Computed values

Compound  Case  Theory  Remark  Result
β-Si<sub>3</sub>N<sub>4</sub>(0001) with 6.0 Si–H bonds and 6.0 NH groups per nm²  one impact of a neutral 50 eV Ar atom, incident along the normal, on a line that passes 0.10 Å from H 0.6 Å above the top and 0.53 Å from N 0.2 Å below the top, slab at 0 K  r2SCAN molecular dynamics  one trajectory, not a mean  kinetic energy of the remaining atoms at the end of the simulation (260 fs) 7.46 eV; potential energy change at the end of the simulation (260 fs) 17.81 eV; cumulative energy removed by heat-bath damping at the end of the run (t = 260 fs) 18.96 eV
free monolayer of h-BN  one impact of a neutral 25 eV Ne atom, incident along the normal, on a line that passes 0.71 Å from B at the top and 0.73 Å from N at the top, slab at 0 K  r2SCAN molecular dynamics  one trajectory, not a mean  kinetic energy of the remaining atoms at the end of the simulation (212 fs) 9.20 eV; potential energy change at the end of the simulation (212 fs) 11.66 eV; cumulative energy removed by heat-bath damping at the end of the run (t = 212 fs) 2.84 eV
clean (110) surface of molybdenum  one impact of a neutral 25 eV H atom, incident along the normal, on a line that passes 0.87 Å from Mo at the top and 0.84 Å from Mo 2.1 Å below the top, slab at 0 K  r2SCAN molecular dynamics  the slab is thin for this impact; one trajectory, not a mean; leaves out the loss to the electrons, which may be larger  kinetic energy of the remaining atoms at the end of the simulation (57 fs) 24.82 eV; potential energy change at the end of the simulation (57 fs) -0.17 eV; cumulative energy removed by heat-bath damping at the end of the run (t = 57 fs) 0.07 eV
single-layer WSe<sub>2</sub>  one impact of a neutral 50 eV Ar atom, incident along the normal, aimed at a point 0.1 Å from the middle of the widest gap between the top atoms, on a line that passes 1.81 Å from Se at the top and 1.94 Å from Se at the top, slab at 0 K  r2SCAN molecular dynamics  one trajectory, not a mean  kinetic energy of the remaining atoms at the end of the simulation (475 fs) 10.34 eV; potential energy change at the end of the simulation (475 fs) 11.09 eV; cumulative energy removed by heat-bath damping at the end of the run (t = 475 fs) 3.01 eV
unterminated amorphous InGaZnO<sub>4</sub>  one impact of a neutral 15 eV Ar atom, incident along the normal, aimed at a point 0.1 Å from the highest In atom, on a line that passes 1.69 Å from O at the top and 0.10 Å from In 1.2 Å below the top, slab at 0 K  r2SCAN molecular dynamics  one trajectory, not a mean; a learned potential made the glass  kinetic energy of the remaining atoms at the end of the simulation (218 fs) 3.57 eV; potential energy change at the end of the simulation (218 fs) 5.20 eV; cumulative energy removed by heat-bath damping at the end of the run (t = 218 fs) 0.56 eV
adsorbate-free buckled-dimer Si(100)-p(2×2) surface  one impact of a neutral 12 eV H atom, incident along the normal, on a line that passes 1.79 Å from Si at the top and 0.84 Å from Si 1.4 Å below the top, slab at 0 K  r2SCAN molecular dynamics  the error in the total energy is over a tenth of the energy lost; the slab is thin for this impact; one trajectory, not a mean  kinetic energy of the remaining atoms at the end of the simulation (106 fs) 0.27 eV; potential energy change at the end of the simulation (106 fs) 0.26 eV; cumulative energy removed by heat-bath damping at the end of the run (t = 106 fs) 0.23 eV
monolayer graphene in vacuum  one impact of a neutral 25 eV F atom, incident along the normal, on a line that passes 1.10 Å from C at the top and 1.11 Å from C at the top, slab at 0 K  r2SCAN molecular dynamics  one trajectory, not a mean  kinetic energy of the remaining atoms at the end of the simulation (185 fs) 8.39 eV; potential energy change at the end of the simulation (185 fs) 10.57 eV; cumulative energy removed by heat-bath damping at the end of the run (t = 185 fs) 2.76 eV